Calculated properties

Zn2Cl3Br in Pmm2, S substituting for Cl (site 3 of 3), 1 in 12 by HLE17 => net μ_spin per cell 1.006 Bohr magnetons, highest spin magnetic moment among all atomic sites 0.598 Bohr magnetons
Ni-Au-Zn compound NiAu2Zn3 in P4/mmm, #123 by LDA => density of states N(E) averaged over approximately EF ± 0.4 eV 0.352 states/eV per atom
RbCl2F in Cm, #8, (0 1 0) face, 11.5 Å slab by r2SCAN => mean nearest-neighbour distance 2.235 Å, vertical distance between the film's topmost and bottommost nuclei 10.01 Å, shortest nearest-neighbor distance 2.007 Å
strontium bismuth antimonide Sr4Bi2Sb in I-42d, #122, Sb-site Sn (SnSb), substitution level 1/4 by rev-vdW-DF2 => density of states N(E) averaged over approximately EF ± 0.4 eV 0.625 states/eV per atom
Ca4BiTe2Br in I4/mmm, (100) surface, 15.7 Å film by HISS+SOC => computed direct band gap 1.714 eV
RuCuAl4 in I4/mmm, neutral Al-on-Ru antisite, 24-atom cell by r²SCAN+rVV10 => density of states N(E) averaged over approximately EF ± 0.4 eV 0.360 states/eV per atom
Cd4SeTe3 in Pc, #7, neutral Cd on the Te site (CdTe) (site 3 of 3), 32 atoms per supercell, pure elements as reference by OFR2 (remark: doubtful: it includes the strain energy of another functional's geometry) => E_form 2.75 eV
titanium zinc oxide Ti3Zn2O, slab cut parallel to the (001) plane, thickness: approx. 8 Å, indexing: ordered cell, substitution: Zr for outermost Ti by PBEsol+DMFT => maximum dynamically screened moment of a d shell in the paramagnetic state 0.506 Bohr magnetons, largest instantaneous d-shell magnetic moment 1.749 Bohr magnetons, quasi-particle mass in units of the bare band mass 1.309